{"formula": "otherwise H-covered Si(001)-2×1", "case": "band of the rock of SiH3 bonded to Ge (2 modes per cell) at the reacting site after the step SiH3Cl(g) → SiH3* + Cl* (at neighbouring atoms of two dimers in one row (bare Ge and bare Ge)), 2.4 nm² cell", "xc": "r²SCAN+rVV10", "remark": "the product may have lower forms", "mean harmonic wavenumber weighted by IR intensity [cm-1]": 512, "harmonic freq. (deuterated, H → D) [cm-1]": 382}